Within AFQMC on cohesion (with the RPA's size correction), ordered Mg0.5Cd0.5Te in No. 115 is found to have an AFQMC atomization energy per atom of 2.679 eV/atom and a relative correlation contribution to the cohesive energy of 36 %.

CsCa(NO2)3 in No. 146 was studied in AFQMC on cohesion (with the RPA's size correction), where its AFQMC atomization energy per atom equals 4.13 eV/atom and its relative correlation contribution to the cohesive energy equals 56 %.

Within AFQMC on cohesion (with the RPA's size correction), chalcopyrite BeGeP2 is found to have an AFQMC atomization energy per atom of 4.004 eV/atom and a relative correlation contribution to the cohesive energy of 43 %.

AlPO4 in P21 was studied in AFQMC on cohesion (with the RPA's size correction), where its AFQMC atomization energy per atom equals 5.88 eV/atom and its relative correlation contribution to the cohesive energy equals 32 %.